First-principles data

An O atom (bonded to 2 Ga and 1 Zn at 1.80 to 1.95 Å) in amorphous InGaZnO4 of low density (5.24 g/cm³) (defect-free, quenched sample 2) was studied in LAK on r2SCAN geometries (remark: such values missed their lab check; a learned potential made the glass), where its oxygen-17 quadrupolar coupling C_Q equals 4.63 MHz. Within LAK on r2SCAN geometries, an O atom (bonded to 4 Zn at 1.92 to 2.02 Å) in a-In–Ga–Zn–O with cation ratio In:Ga:Zn = 1:3:6 (quenched structure 2, no defects) (remark: such values missed their lab check; a learned potential made the glass) is found to have an oxygen-17 quadrupolar coupling C_Q of 0.73 MHz. Within LAK on r2SCAN geometries, an O atom (bonded to 2 In and 2 Zn; 3.94 Å from the defect) at an O vacancy holding two H (charge +2; as one H on metal and a hydroxyl; the missing O was bonded to 4 In; nearest metals In at 2.0 Å, In at 2.1 Å, In at 2.4 Å, In at 2.6 Å and In at 3.5 Å) in amorphous InZnO_x (In/Zn = 1/1) (remark: such values missed their lab check; a learned potential made the glass) is found to have an oxygen-17 quadrupolar coupling C_Q of -2.30 MHz. Within LAK on r2SCAN geometries, an O atom (bonded to 2 In, 1 Ga and 1 Zn; 3.29 Å from the defect) at interstitial H (charge +1; as a hydroxyl; nearest metals Zn at 2.4 Å, Ga at 2.5 Å, In at 2.7 Å, Zn at 2.8 Å and Ga at 3.1 Å) in a-In–Ga–Zn–O with cation ratio In:Ga:Zn = 2:1:1 (remark: such values missed their lab check; a learned potential made the glass) is found to have an oxygen-17 quadrupolar coupling C_Q of 2.33 MHz. Within r²SCAN, an O atom (bonded to 4 In; 3.67 Å from the defect) at an O vacancy (charge 0; the missing O was bonded to 3 In; nearest metals In at 1.7 Å, In at 2.0 Å, In at 2.1 Å, In at 3.7 Å and In at 3.7 Å) in amorphous InGaO_x (In/Ga = 3/1) (remark: such values missed their lab check; a learned potential made the glass; the structure isn't a minimum in HSE06; it may ionize in a larger cell) is found to have an oxygen-17 quadrupolar coupling C_Q of -2.24 MHz and a quadrupole asymmetry parameter η of 0.55. An O atom (bonded to 4 In; 2.74 Å from the defect) at an O vacancy holding one H (charge -1; as H on metal; the missing O was bonded to 3 In and 1 Ga; nearest metals In at 1.6 Å, In at 1.7 Å, In at 2.5 Å, In at 3.3 Å and In at 3.4 Å) in amorphous In-Ga-Zn oxide (In:Ga:Zn = 4:1:1) was studied in LAK on r2SCAN geometries (remark: such values missed their lab check; a learned potential made the glass; it may ionize in a larger cell; metals trap two of the electrons, and in HSE06 such forms are almost never as stable as charge +1), where its oxygen-17 quadrupolar coupling C_Q equals -2.71 MHz. An O atom (bonded to 3 In and 1 Zn; 1.89 Å from the defect) at interstitial H (charge -1; as a hydroxyl; nearest metals Zn at 2.3 Å, Ga at 2.4 Å, In at 2.6 Å, In at 2.6 Å and In at 2.9 Å) in a-In–Ga–Zn–O with cation ratio In:Ga:Zn = 10:1:1 was studied in HSE06 on r2SCAN geometries (remark: such values missed their lab check; a learned potential made the glass; it may ionize in a larger cell; metals trap two of the electrons, and in HSE06 such forms are almost never as stable as charge +1; includes a lasting rearrangement of the glass), where its oxygen-17 quadrupolar coupling C_Q equals 1.67 MHz. An O atom (bonded to 1 In and 3 Zn; 3.85 Å from the defect) at an O vacancy (charge +2; the missing O was bonded to 2 In and 1 Zn; nearest metals In at 2.3 Å, Zn at 2.3 Å, In at 2.7 Å, Zn at 2.8 Å and Zn at 2.9 Å) in amorphous In-Zn oxide (In:Zn = 1:3) was studied in r²SCAN (remark: such values missed their lab check; a learned potential made the glass), where its oxygen-17 quadrupolar coupling C_Q equals 3.17 MHz and its quadrupole asymmetry parameter η equals 0.69.